Formula, Space group, System, Functional, net spin moment [μB per atom], lab value
Fe3Pt, Pm-3n, spins parallel, AM05, 2.1, "Fe3Pt (Cu3Au type, Pm-3m): saturation moment per atom = 2.24 μB (0 K, ordered state)"
monoclinic CrWN2, "Cm, No. 8", -1.5% biaxial strain in the (001) plane, TM, 0.0, -
trigonal PbMoF6, "P312, No. 149", +3% uniaxial strain along [0001], HSE06 hybrid DFT, 0.2, -
rhombohedral MnZn7, "R-3m, No. 166", -, DFT (PBEsol), 0.0, -